With r2SCAN+rVV10, we obtain for P21/c ZrO2 with 6.25% of the cations replaced by Ce (relaxed lattice parameters and positions (zero stress), one Zr30Ce2O64 SQS, no configurational averaging) a monoclinic angle of 99.0 degrees and a volume per cation site of 35.52 Å³. Calculations on the gas-phase reaction Al(N(CH3)2)(C2H5)2 → Al(N(CH3)2)(C2H5) + C2H5 with ωB97M-V//PBE0-D3(BJ) (remark: not checked against measurements) yield a reaction enthalpy at 298 K of 332.5 kJ/mol.